{"compound": "orthorhombic Mg2CdO3", "space_group": "Immm", "system": "(010)-oriented surface, thickness t = 6.7 Å", "method": "revPBE", "ionization energy [eV]": 4.7}
{"compound": "orthorhombic platinum silicide", "space_group": "Pnma", "method": "optB88-vdW", "density of states within about 0.4 eV of the Fermi level [states/eV per atom]": 0.233}
{"compound": "orthorhombic tantalum(V) nitride", "system": "(001)-oriented surface, thickness t = 10.3 Å", "method": "PET-OMAD-S (machine-learned potential)", "surface energy [J/m²]": 1.9}
{"compound": "Y2ScAlN4", "space_group": "P2/m", "system": "neutral Al-on-Y antisite (site 1 of 2), 32-atom cell, from the pure elements", "method": "AM05", "remark": "doubtful: it includes the strain energy of another functional's geometry", "formation energy [eV]": 1.9}
{"compound": "orthorhombic WMoGeSi3", "space_group": "Amm2", "method": "PET-OMat-S (machine-learned potential)", "remark": "without LO-TO splitting", "highest zone-center phonon [cm⁻¹]": 392}
{"compound": "cotunnite-type CaH2", "space_group": "Pnma", "system": "(100) surface, 8.9 Å film", "method": "PBE+D3", "remark": "doubtful: it includes the strain energy of another functional's geometry", "surface energy [J/m²]": 0.8}
{"compound": "BaSr", "space_group": "Pm-3m", "method": "DFT-PBE", "volume [Å³ per atom]": 59}
{"compound": "monoclinic Mg6CoNi2", "space_group": "P2", "method": "MACE-MPA-0 (machine-learned potential)", "shear modulus (Hill average) [GPa]": 25.16, "Young's modulus (Hill average) [GPa]": 66.40, "highest zone-centre vibration of the computed cell [cm⁻¹]": 270.1, "energy of mixing from Mg2Ni and Mg2Co in the P6222 structure [meV/atom]": 9.800}